Computed values

| crystal | case | theory | remark | Gibbs energy of the product complex relative to the separated reactants (25 °C) [kJ/mol] |
|---|---|---|---|---|
| cleavage of the Si–N bond by aqueous F⁻ in the Si(NH₂)₃-NHSi(CH₃)₃ cluster model of SiCN | 3 further explicit waters, etchant at 1 mol/L, associative path | PBE0-D3(BJ)/SMD//B3LYP-D4 | this method missed its lab check | 16.4 |
| aqueous etch step in which acetic acid breaks the Si-O bond of the SiO₂ model cluster Si(OH)₂F-OSi(OH)₃ | 3 further explicit waters, etchant at 1 mol/L, associative path | LC-ωPBE-D3(BJ)/SMD//B3LYP-D4 | this method missed its lab check | 45.7 |
| the aqueous cleavage of the Si-O bond of Si(NH2)(OH)2-OSiH3 (a cluster model of silicon oxynitride) by HF2⁻ | 3 further explicit waters, etchant at 1 mol/L, associative path | ωB97M-V/SMD//B3LYP-D4 | this method missed its lab check | -13.8 |
| aqueous cleavage of the Ti-N bond of Ti(OH)3-NHTi(OH)3 (a cluster model of the oxidised surface of a nitride of Ti) by HO2⁻ (keeping its O-O bond) | 3 further explicit waters, etchant at 1 mol/L, a path on which the metal first binds the new group | r²SCAN-D4/SMD//B3LYP-D4 | this method missed its lab check; includes the metal's uptake of water; the metal may hold too few waters; forms with a further bridge, which can be much lower, were left out | -146.6 |
| aqueous cleavage of the Si-N bond of SiCl(OH)2-NHSiH3 (a cluster model of nitride with leftover Cl) by water (helped by H3PO4) | 3 further explicit waters, etchant at 1 mol/L, associative path | LC-ωPBE-D3(BJ)/SMD//B3LYP-D4 | this method missed its lab check | -26.2 |
| acid hydrolysis of the Si–N bond of SiF₂-NH in the SiF₂NH(SiH₂NH)₂ ring (silicon nitride cluster model) with H₃O⁺ in aqueous solution | 3 further explicit waters, etchant at 1 mol/L, associative path | PBE0-D3(BJ)/SMD//B3LYP-D4 | this method missed its lab check | -50.8 |
| hydrolytic scission of the Si–N linkage of Si(OH)₃-NHSiH₃, a molecular model of silicon nitride, facilitated by 1,2-diaminoethane in aqueous medium | 3 further explicit waters, etchant at 1 mol/L, associative path | LC-ωPBE-D3(BJ)/SMD//B3LYP-D4 | this method missed its lab check | -10.5 |
| HF-assisted [B(OH)₃-F]⁻ + H2O reaction (B–F bond cleavage, aqueous) | 3 further explicit waters, etchant at 1 mol/L, dissociative path | r²SCAN-D4/SMD//B3LYP-D4 | this method missed its lab check | 19.8 |
| rupture of the Si–N linkage of Si(NH₂)₂F-NHSiH₃, a molecular model of silicon nitride, by F⁻ together with NH₄⁺ in aqueous medium | 3 further explicit waters, etchant at 1 mol/L, its parts already together, associative path | PBE0-D3(BJ)/SMD//B3LYP-D4 | this method missed its lab check | -58.1 |
| aqueous cleavage of the Si-Si bond of SiH2(OH)-SiH2PH2 (a cluster model of phosphorus-doped silicon) by F⁻ | 3 further explicit waters, etchant at 1 mol/L, associative path | r²SCAN-D4/SMD//B3LYP-D4 | this method missed its lab check | -59.6 |
| aqueous cleavage of the Ge-Ge bond of GeH3-GeH3 (a cluster model of germanium) by HF | 3 further explicit waters, etchant at 1 mol/L, direct path with no adduct | DLPNO-CCSD(T)/CBS//B3LYP-D4 plus ωB97M-V/SMD solvation | this method missed its lab check; a structure keeps a stray imaginary mode | 37.2 |
| NH₃-assisted hydrolysis of the Si–N bond in the silicon nitride cluster model SiF₃-NHSiH₃ in aqueous solution | 3 further explicit waters, etchant at 1 mol/L, associative path | ωB97M-V/SMD//B3LYP-D4 | this method missed its lab check | -62.1 |